Crystal & Space group & System & expt. & Theory & Defect formation energy [eV] \\
\hline
AuAg$_{9}$In$_{2}$ & P4/mmm & neutral antisite In on the Ag sublattice (In$_\text{Ag}$) (site 2 of 4), 24-atom supercell, referenced to the pure elements & - & DFT-PBEsol & 0.30 \\
Si & Ia-3 & neutral Si vacancy, 32-atom cell, from the pure elements & Si (Fd-3m): vacancy formation energy = 3.6 eV (error 0.5 eV) & DFT-r2SCAN & 2.40 \\